Simulation summary

Crystal; Case; Method; Remark; Result
CH₃C(CH₂)NC(CH₂)NC(CH₃)CH₃(ads) → CH₃C(CH₂)NC(CH₂)NC(CH₂)CH₃(ads) + H(ads) on Al/Cu-terminated η2-CuAl(001) in the b < c < a axis setting; -; r2SCAN+rVV10//rev-vdW-DF2; the same calculation in rev-vdW-DF2 missed its lab check; activation barrier from the adsorbed reactant 1.14 eV
Cl loss from SiCl₂I* to give SiClI* and Cl* on Si-terminated C49-TiSi₂(021) (a axis shortest, b axis longest); -; rev-vdW-DF2; "this method missed its lab check; the surface itself rearranges; a bond is so stretched that an adsorbate may be little more than its pieces; further bonds break past the saddle"; activation barrier from the adsorbed reactant 0.02 eV
SiHCl₃* → SiHCl₂* + Cl* on the Ni-terminated (100) surface of δ-Ni₂Si (b < a < c setting) with 2.9 PF₃/nm² preadsorbed; cell cross-section 1.05 nm^2; rev-vdW-DF2; "this method missed its lab check on clean surfaces' barriers; the layer rearranges into a higher form than its reference, and a lower one may exist; an adsorbed state may be short-lived; it may split as it lands"; activation barrier from the adsorbed reactant 0.45 eV
splitting of surface-bound MoOCl₄ into adsorbed MoCl₄ and one oxygen adatom on the silicon-terminated (110) face of Mo₃Si precovered with 17.7 molybdenum atoms per square nanometer; cell cross-section 1.35 nm^2; rev-vdW-DF2; "this method missed its lab check on clean surfaces' barriers; an adsorbed state may be short-lived; it may split as it lands; the saddle has no imaginary mode on a rigid slab; a reactant or product has no intact minimum"; activation barrier from the adsorbed reactant 0.18 eV
the reaction Ir(acac)(CO)2* → Ir(CO)2* + acac* on Ir(211) precovered with 7.7 NH per nm²; 1.82 nm² cell, acac: acetylacetonate; rev-vdW-DF2; "this method missed its lab check on clean surfaces' barriers; it may split as it lands"; activation barrier from the adsorbed reactant 0.33 eV
reaction SiH4* → SiH3* + H* on Si-terminated PtSi(011) (axes b < a < c) precovered with 3.8 CH2CHCH2 per nm²; cell cross-section 1.58 nm^2; r2SCAN+rVV10//rev-vdW-DF2; "the same calculation in rev-vdW-DF2 missed its lab check on clean surfaces' barriers; the barrier may be too low, as DFT didn't follow the whole path"; "activation barrier from the adsorbed reactant 0.56 eV; reverse activation barrier from the separately adsorbed products 1.08 eV; energy of the transition state relative to the gas-phase reactant 0.28 eV"
the reaction Al(CH3)3* → Al(CH3)2* + CH3* on Al-terminated Al3Ti(110) precovered with 6.4 I per nm²; 1.4 nm² cell; r2SCAN+rVV10//rev-vdW-DF2; "the same calculation in rev-vdW-DF2 missed its lab check on clean surfaces' barriers; the layer has a lower arrangement that the search missed; the layer rearranges into a higher form than its reference, and a lower one may exist"; "activation barrier from the adsorbed reactant 1.10 eV; energy of the transition state relative to the gas-phase reactant 0.53 eV"
the reaction SiHCl3* → SiCl3* + H* on Si-terminated CoSi2(111) precovered with 1.8 PF3 per nm²; 1.12 nm² cell; optB88-vdW//rev-vdW-DF2; "the same calculation in rev-vdW-DF2 missed its lab check on clean surfaces' barriers; DFT didn't follow the whole path"; "activation barrier from the adsorbed reactant 0.76 eV; energy of the transition state relative to the gas-phase reactant 0.12 eV; energy of the transition state less that on the clean surface, both relative to the gas -0.08 eV"